Relaxed structures from a DFT study of Si on Ga's site at the P core of the 30° Shockley partial in GaP (F-43m)

They can include metastable forms and reference structures, such as a clean host or a free molecule. Learned potentials proposed many of the starting structures, and made any amorphous part.

The defect in the dipole's cell (Ga287P288Si, charge -1), relaxed in r2SCAN:
576
Lattice="20.6184 -18.908 0.9328 19.5518 18.908 -0.8187 0 0 15.4207" pbc="T T T"
P 12.017 9.034 -0.34
Ga 27.627 9.861 -0.274
P 16.531 5.892 -0.174
Ga 25.445 6.686 -0.196
P 18.744 9.035 -0.155
P 25.418 9.045 -0.199
Ga 14.26 9.818 -0.222
P 14.286 12.185 -0.196
P 21.074 2.745 -0.068
Ga 16.593 3.533 -0.109
Ga 23.29 3.535 -0.092
P 23.228 5.894 -0.144
Ga 18.764 6.675 -0.142
Ga 20.973 9.822 -0.149
P 20.983 12.183 -0.115
Ga 16.529 12.968 -0.124
Ga 23.209 12.976 -0.143
P 23.25 15.336 -0.07
P 16.592 15.328 -0.04
Ga 18.835 16.13 -0.014
Ga 14.5 0.399 0.076
Ga 25.828 -2.748 0.229
P 12.254 -0.388 0.189
Ga 12.417 -2.769 0.288
P 28.17 -6.677 0.389
Ga 10.272 -5.901 0.449
P 10.225 -3.545 0.44
P 30.426 -3.453 0.389
Ga 30.409 -5.84 0.481
P 8.065 -6.703 0.574
Ga 5.924 -2.776 0.688
Ga 32.694 -2.704 0.828
P 6.089 -0.411 0.824
Ga 3.891 0.4 0.911
P 39.628 -0.409 1.07
Ga 37.431 0.396 1.125
P 32.866 -0.358 1.23
P 4.077 2.765 1.156
Ga 6.336 3.544 1.221
P 6.387 5.908 1.319
Ga 33.164 3.603 1.442
P 33.201 5.952 1.475
Ga 8.643 6.65 1.499
P 30.952 2.887 1.608
Ga 28.76 6.74 1.609
P 28.743 9.087 1.629
Ga 10.895 9.854 1.56
P 10.974 2.602 1.663
P 13.147 5.858 1.665
P 26.562 5.907 1.723
Ga 15.391 6.66 1.74
P 15.382 9.026 1.718
Ga 24.308 9.827 1.739
P 17.727 2.748 1.838
P 24.408 2.748 1.838
Ga 13.217 3.488 1.752
Ga 19.951 3.532 1.848
Ga 26.617 3.544 1.775
P 19.888 5.891 1.792
Ga 22.113 6.677 1.784
P 22.086 9.036 1.775
Ga 17.62 9.816 1.77
P 17.64 12.179 1.804
P 24.307 12.184 1.773
Ga 19.874 12.971 1.822
P 28.886 -0.393 1.881
Ga 24.536 0.389 1.935
P 19.929 15.333 1.902
Ga 22.163 16.137 1.881
P 15.651 -0.403 1.991
P 22.325 -0.404 1.969
Ga 17.86 0.392 1.966
P 18.009 -16.143 2.123
Ga 20.235 -15.346 2.093
P 20.235 -3.545 2.102
Ga 15.765 -2.762 2.117
Ga 22.458 -2.761 2.107
Si 11.145 0.335 2.072
P 20.297 -12.984 2.167
Ga 15.864 -12.18 2.221
Ga 22.529 -12.199 2.179
P 15.868 -9.823 2.241
P 22.551 -9.836 2.204
Ga 24.787 -9.056 2.247
Ga 18.089 -9.044 2.202
P 18.068 -6.686 2.182
P 24.779 -6.693 2.22
Ga 13.604 -5.912 2.25
Ga 20.291 -5.904 2.17
P 13.557 -3.553 2.195
P 26.974 -3.54 2.197
Ga 29.205 -2.712 2.238
Ga 30.938 0.629 2.24
Ga 11.412 -9.044 2.35
Ga 27.016 -5.902 2.289
P 29.283 -9.873 2.393
P 11.388 -6.689 2.362
P 31.534 -6.672 2.444
Ga 9.193 -2.786 2.44
Ga 6.972 -5.929 2.528
P 6.988 -3.58 2.595
Ga 33.786 -5.914 2.653
P 33.838 -3.552 2.737
Ga 36.105 -2.78 2.829
P 2.77 -0.4 2.836
Ga 7.199 0.413 2.765
Ga 0.562 0.399 2.902
P 9.305 -0.511 2.954
P 36.332 -0.42 3.032
Ga 34.141 0.36 3.129
P 7.457 2.746 3.165
P 34.248 2.751 3.325
Ga 32.095 6.732 3.416
Ga 9.744 3.415 3.504
Ga 29.886 3.7 3.546
P 9.775 5.813 3.455
P 29.858 6.024 3.537
P 12.015 9.033 3.513
Ga 12.008 6.651 3.565
Ga 14.257 9.821 3.634
Ga 27.633 9.838 3.58
P 14.373 2.734 3.713
P 27.728 2.758 3.696
P 16.532 5.891 3.682
P 23.231 5.892 3.709
Ga 18.765 6.675 3.713
Ga 25.448 6.685 3.657
P 18.743 9.034 3.699
P 25.418 9.041 3.655
Ga 20.972 9.822 3.706
P 14.279 12.19 3.66
P 20.981 12.182 3.74
Ga 16.523 12.969 3.734
Ga 23.207 12.975 3.715
Ga 27.802 0.374 3.824
P 21.077 2.744 3.784
Ga 16.599 3.534 3.75
Ga 23.291 3.532 3.76
P 16.579 15.331 3.823
P 23.248 15.337 3.791
Ga 18.821 16.132 3.842
P 18.998 -0.401 3.895
P 25.607 -0.406 3.901
Ga 14.546 0.383 3.91
Ga 21.207 0.386 3.884
P 21.337 -16.14 4.012
Ga 23.58 -15.349 4.023
P 16.898 -3.547 4.042
Ga 19.111 -2.759 4.017
P 12.318 -0.383 3.958
Ga 16.903 -15.349 4.066
P 16.962 -12.984 4.132
P 23.643 -12.984 4.107
Ga 19.185 -12.197 4.101
P 19.201 -9.834 4.126
Ga 21.429 -9.051 4.127
P 21.413 -6.69 4.106
Ga 16.951 -5.905 4.108
Ga 23.645 -5.911 4.132
P 23.59 -3.551 4.057
Ga 12.433 -2.781 4.117
Ga 25.819 -2.757 4.091
Ga 25.886 -12.205 4.173
P 12.54 -9.831 4.25
P 25.916 -9.836 4.19
Ga 14.756 -9.046 4.178
P 14.735 -6.691 4.162
P 28.172 -6.673 4.243
P 30.439 -3.449 4.239
Ga 28.162 -9.054 4.294
Ga 10.294 -5.952 4.335
Ga 30.413 -5.838 4.334
P 8.073 -6.722 4.434
P 10.257 -3.607 4.362
Ga 5.92 -2.768 4.555
Ga 32.729 -2.735 4.669
P 6.084 -0.4 4.699
Ga 31.004 0.626 4.721
Ga 3.881 0.399 4.787
P 39.593 -0.406 4.924
Ga 37.388 0.397 4.998
P 4.071 2.764 5.018
P 33.051 -0.414 5.074
Ga 6.33 3.542 5.091
P 6.386 5.905 5.179
Ga 33.184 3.609 5.272
P 33.208 5.955 5.323
Ga 8.644 6.645 5.349
P 30.987 2.871 5.424
Ga 10.893 9.854 5.414
P 10.937 2.663 5.503
P 13.15 5.865 5.518
Ga 28.755 6.738 5.491
P 28.745 9.079 5.497
Ga 13.189 3.492 5.599
Ga 26.608 3.544 5.612
P 19.889 5.89 5.646
P 26.556 5.905 5.579
Ga 15.392 6.663 5.594
Ga 22.113 6.672 5.636
P 15.382 9.028 5.571
P 22.081 9.03 5.629
Ga 17.62 9.814 5.624
Ga 24.302 9.813 5.594
P 24.293 12.166 5.629
P 29.061 -0.343 5.728
P 17.737 2.747 5.692
P 24.401 2.746 5.694
Ga 19.958 3.532 5.703
P 17.638 12.176 5.657
Ga 19.87 12.968 5.676
Ga 22.146 16.135 5.735
P 15.696 -0.409 5.828
P 22.305 -0.407 5.836
Ga 17.892 0.391 5.81
Ga 24.506 0.387 5.813
P 19.918 15.329 5.753
Ga 20.226 -15.345 5.95
P 17.997 -16.141 5.981
P 20.292 -12.982 6.022
Ga 22.526 -12.195 6.035
P 18.068 -6.686 6.039
Ga 20.29 -5.904 6.026
P 13.585 -3.559 6.028
P 20.232 -3.546 5.96
Ga 15.789 -2.767 5.967
Ga 22.454 -2.763 5.965
Ga 11.14 0.336 5.957
Ga 15.868 -12.179 6.073
P 15.87 -9.823 6.097
P 22.55 -9.831 6.06
Ga 24.788 -9.05 6.107
Ga 18.09 -9.043 6.057
P 24.785 -6.684 6.077
Ga 13.621 -5.922 6.095
Ga 27.025 -5.889 6.144
P 26.995 -3.522 6.051
Ga 29.233 -2.679 6.087
P 29.282 -9.877 6.244
Ga 11.431 -9.101 6.2
P 11.43 -6.766 6.206
P 31.53 -6.671 6.3
Ga 6.957 -5.963 6.381
Ga 9.171 -2.904 6.363
Ga 33.781 -5.912 6.517
P 6.952 -3.619 6.46
P 33.824 -3.548 6.613
Ga 36.086 -2.767 6.692
P 2.729 -0.402 6.681
Ga 0.538 0.403 6.741
Ga 7.067 0.39 6.713
P 36.262 -0.402 6.918
P 9.152 -0.613 7.048
Ga 34.053 0.422 7.045
P 7.456 2.726 7.028
P 34.232 2.789 7.192
P 9.767 5.834 7.318
Ga 32.096 6.708 7.277
Ga 9.753 3.445 7.355
Ga 29.892 3.59 7.383
P 29.874 5.947 7.385
Ga 12.008 6.657 7.417
P 12.015 9.038 7.367
Ga 27.625 9.835 7.436
P 27.708 2.771 7.543
P 16.535 5.894 7.536
Ga 25.443 6.675 7.515
P 25.414 9.031 7.511
Ga 14.259 9.82 7.488
P 14.283 12.185 7.513
Ga 27.876 0.418 7.62
P 14.376 2.736 7.553
P 21.077 2.743 7.643
Ga 16.599 3.536 7.598
Ga 23.291 3.532 7.618
P 23.226 5.89 7.566
Ga 18.767 6.675 7.567
P 18.741 9.033 7.555
Ga 20.97 9.818 7.562
P 20.971 12.176 7.596
Ga 16.525 12.967 7.586
Ga 23.195 12.965 7.571
P 23.216 15.322 7.645
P 25.662 -0.395 7.731
Ga 14.618 0.387 7.747
P 16.582 15.328 7.669
Ga 18.821 16.131 7.695
P 12.461 -0.447 7.788
P 18.989 -0.401 7.764
Ga 21.195 0.385 7.751
P 21.331 -16.138 7.866
Ga 16.9 -15.342 7.928
Ga 23.573 -15.343 7.881
P 16.899 -3.548 7.905
P 23.594 -3.544 7.913
Ga 19.11 -2.759 7.877
Ga 25.826 -2.749 7.94
P 16.958 -12.977 7.991
P 23.641 -12.981 7.962
Ga 19.182 -12.193 7.958
Ga 25.888 -12.211 8.035
P 19.199 -9.83 7.984
P 25.916 -9.841 8.048
Ga 14.753 -9.051 8.035
Ga 21.428 -9.047 7.984
P 14.734 -6.693 8.022
P 21.414 -6.686 7.963
Ga 16.95 -5.907 7.968
Ga 23.646 -5.905 7.988
Ga 12.49 -2.811 7.972
P 12.542 -9.854 8.119
Ga 28.161 -9.057 8.147
P 28.169 -6.676 8.098
P 30.426 -3.451 8.099
Ga 10.323 -6.065 8.157
Ga 30.408 -5.839 8.191
P 10.348 -3.754 8.161
P 8.072 -6.734 8.285
Ga 5.874 -2.782 8.411
Ga 32.694 -2.703 8.537
P 5.916 -0.412 8.582
Ga 3.763 0.414 8.656
P 39.603 -0.408 8.771
Ga 37.413 0.398 8.828
P 32.869 -0.356 8.94
P 4.057 2.768 8.877
Ga 6.337 3.517 8.957
P 6.387 5.889 9.041
Ga 33.164 3.603 9.157
P 33.2 5.952 9.196
Ga 8.639 6.653 9.212
P 9.218 -0.619 9.337
P 10.989 2.684 9.335
P 30.952 2.887 9.321
Ga 28.759 6.729 9.321
P 28.746 9.072 9.341
Ga 10.894 9.855 9.269
Ga 13.213 3.522 9.443
P 13.164 5.887 9.368
P 26.56 5.901 9.434
Ga 15.401 6.675 9.448
P 15.386 9.038 9.428
Ga 24.305 9.818 9.448
P 17.732 2.748 9.547
Ga 26.615 3.539 9.488
P 19.889 5.891 9.502
Ga 22.112 6.674 9.494
P 22.083 9.032 9.485
Ga 17.622 9.82 9.481
P 17.635 12.18 9.515
P 24.301 12.173 9.479
Ga 19.866 12.969 9.533
P 28.887 -0.393 9.593
P 24.406 2.746 9.551
Ga 19.952 3.533 9.558
P 19.908 15.328 9.613
Ga 22.133 16.132 9.595
P 15.687 -0.404 9.708
P 22.319 -0.403 9.689
Ga 11.317 0.351 9.675
Ga 17.882 0.392 9.684
Ga 24.532 0.387 9.65
P 18.001 -16.141 9.834
Ga 20.225 -15.342 9.805
P 20.231 -3.542 9.82
Ga 15.787 -2.762 9.829
Ga 22.455 -2.76 9.821
P 20.292 -12.98 9.877
Ga 15.862 -12.177 9.935
Ga 22.525 -12.195 9.891
P 22.548 -9.833 9.915
Ga 18.086 -9.042 9.916
P 18.065 -6.683 9.901
P 24.778 -6.692 9.932
Ga 20.289 -5.902 9.884
P 13.59 -3.569 9.907
P 26.974 -3.54 9.909
Ga 29.205 -2.712 9.95
P 15.865 -9.819 9.96
Ga 24.786 -9.055 9.963
Ga 13.621 -5.926 9.96
Ga 27.016 -5.903 10.001
Ga 9.21 -2.903 10.029
Ga 30.94 0.628 9.952
P 29.28 -9.872 10.103
Ga 11.431 -9.102 10.068
P 11.428 -6.767 10.081
P 31.533 -6.671 10.154
Ga 6.965 -5.946 10.23
P 6.978 -3.598 10.289
Ga 33.785 -5.914 10.364
P 33.837 -3.551 10.448
Ga 7.226 0.335 10.447
Ga 36.102 -2.779 10.541
P 2.676 -0.407 10.559
Ga 0.497 0.404 10.619
P 36.332 -0.42 10.747
Ga 34.142 0.359 10.843
P 7.511 2.682 10.869
P 34.246 2.751 11.041
Ga 32.096 6.733 11.144
Ga 9.786 3.435 11.193
P 9.777 5.829 11.167
P 12.017 9.041 11.223
Ga 29.887 3.7 11.26
P 29.858 6.024 11.252
Ga 12.013 6.662 11.269
Ga 14.259 9.827 11.344
Ga 27.633 9.839 11.286
P 14.367 2.743 11.407
P 27.728 2.759 11.408
P 16.535 5.894 11.39
P 23.23 5.891 11.42
Ga 18.766 6.675 11.423
Ga 25.447 6.684 11.367
P 18.744 9.034 11.41
P 25.418 9.04 11.365
Ga 20.972 9.821 11.416
P 14.279 12.194 11.372
P 20.979 12.18 11.449
Ga 16.523 12.971 11.447
Ga 23.203 12.973 11.421
Ga 27.803 0.375 11.536
P 21.073 2.744 11.497
Ga 16.593 3.535 11.454
Ga 23.288 3.531 11.473
P 16.576 15.332 11.537
P 23.241 15.33 11.487
P 18.983 -0.398 11.631
P 25.607 -0.406 11.613
Ga 14.536 0.388 11.601
Ga 21.196 0.387 11.607
Ga 18.818 16.132 11.559
P 21.323 -16.137 11.724
Ga 23.568 -15.342 11.74
Ga 19.105 -2.756 11.738
P 12.349 -0.417 11.675
Ga 16.9 -15.348 11.78
P 16.96 -12.982 11.846
P 23.639 -12.98 11.819
Ga 19.183 -12.195 11.814
P 19.199 -9.832 11.84
Ga 21.427 -9.049 11.84
P 21.412 -6.689 11.819
Ga 16.946 -5.899 11.829
Ga 23.643 -5.909 11.844
P 16.891 -3.54 11.771
P 23.588 -3.55 11.77
Ga 12.451 -2.777 11.815
Ga 25.818 -2.757 11.803
Ga 25.888 -12.214 11.89
P 25.917 -9.842 11.903
Ga 14.752 -9.036 11.9
P 14.728 -6.679 11.893
P 12.54 -9.83 11.992
Ga 28.162 -9.058 12.007
P 28.173 -6.676 11.955
Ga 10.298 -5.958 11.991
Ga 30.413 -5.84 12.045
P 10.278 -3.62 11.978
P 30.44 -3.45 11.95
P 8.075 -6.723 12.134
Ga 5.908 -2.762 12.253
Ga 32.729 -2.736 12.382
P 6.024 -0.4 12.372
Ga 31.007 0.625 12.434
Ga 3.842 0.396 12.459
P 39.581 -0.407 12.657
Ga 37.381 0.395 12.721
P 4.073 2.757 12.718
P 33.054 -0.416 12.788
Ga 6.353 3.495 12.787
P 6.395 5.875 12.884
Ga 33.184 3.609 12.989
P 33.208 5.957 13.046
P 30.987 2.871 13.137
Ga 8.646 6.636 13.064
Ga 10.894 9.851 13.126
P 10.983 2.691 13.196
P 13.163 5.888 13.224
Ga 28.756 6.749 13.203
P 28.742 9.093 13.209
P 9.076 -0.553 13.261
Ga 13.203 3.524 13.297
Ga 26.608 3.549 13.323
P 26.558 5.911 13.29
Ga 15.4 6.675 13.302
Ga 22.111 6.674 13.348
P 15.389 9.038 13.281
P 22.083 9.032 13.34
Ga 17.626 9.82 13.335
Ga 24.305 9.82 13.303
P 24.3 12.175 13.333
P 29.064 -0.343 13.438
P 17.725 2.748 13.403
P 24.401 2.749 13.406
Ga 19.949 3.53 13.414
P 19.887 5.889 13.358
P 17.644 12.18 13.368
Ga 19.877 12.972 13.386
Ga 22.163 16.136 13.442
Ga 17.841 0.391 13.541
Ga 24.505 0.389 13.525
P 19.931 15.332 13.464
P 15.621 -0.396 13.571
P 22.304 -0.406 13.551
Ga 11.142 0.349 13.57
P 17.995 -16.142 13.693
Ga 20.222 -15.345 13.663
P 20.292 -12.982 13.734
Ga 22.524 -12.195 13.747
Ga 20.288 -5.903 13.74
P 20.23 -3.545 13.676
Ga 15.759 -2.753 13.688
Ga 22.452 -2.762 13.678
Ga 15.868 -12.176 13.788
P 15.869 -9.82 13.814
P 22.551 -9.831 13.77
Ga 18.089 -9.042 13.771
Ga 24.789 -9.049 13.815
P 18.066 -6.684 13.755
P 24.786 -6.684 13.785
Ga 13.599 -5.892 13.822
P 13.546 -3.526 13.77
P 26.996 -3.522 13.761
Ga 29.234 -2.68 13.798
Ga 11.414 -9.045 13.925
P 11.391 -6.692 13.932
Ga 27.026 -5.89 13.854
Ga 9.16 -2.763 13.903
P 29.283 -9.883 13.96
P 31.531 -6.674 14.012
Ga 6.963 -5.939 14.079
P 6.975 -3.6 14.142
Ga 33.781 -5.913 14.229
P 33.825 -3.549 14.326
Ga 7.247 0.355 14.333
Ga 36.087 -2.768 14.407
P 2.76 -0.403 14.397
Ga 0.562 0.399 14.463
P 36.263 -0.404 14.641
P 7.477 2.706 14.741
Ga 34.055 0.419 14.761
P 34.235 2.784 14.904
Ga 9.749 3.42 15.03
P 9.777 5.816 15.038
Ga 32.09 6.73 14.989
Ga 29.893 3.596 15.093
P 29.874 5.955 15.096
Ga 12.011 6.652 15.128
Ga 27.879 0.421 15.329
P 14.359 2.745 15.264
P 27.709 2.775 15.253
P 25.666 -0.394 15.439
P 18.975 -0.401 15.474
Ga 21.186 0.386 15.46
P 21.339 -16.14 15.573
Ga 16.902 -15.345 15.64
Ga 23.582 -15.348 15.583
P 16.884 -3.543 15.617
P 23.598 -3.545 15.621
Ga 19.1 -2.758 15.589
P 16.962 -12.98 15.702
P 23.644 -12.985 15.67
Ga 19.185 -12.195 15.67
Ga 25.891 -12.213 15.73
P 19.203 -9.832 15.693
Ga 14.747 -9.041 15.748
Ga 21.43 -9.048 15.694
P 14.722 -6.683 15.736
P 21.417 -6.687 15.672
Ga 16.941 -5.902 15.679
Ga 23.649 -5.905 15.697
P 12.53 -9.824 15.833
P 25.917 -9.842 15.751
Ga 28.161 -9.058 15.858
